Task: estimate the r2SCAN+rVV10 result for wz-Al0.83Sc0.17N with a cation-site Gd concentration of 4.17% (zero stress, one Al38Sc8Gd2N48 special quasirandom structure (SQS)).
Answer: mean Z* of N normal to the c axis -2.69 e and mean c-axis Born effective charge of N -2.82 e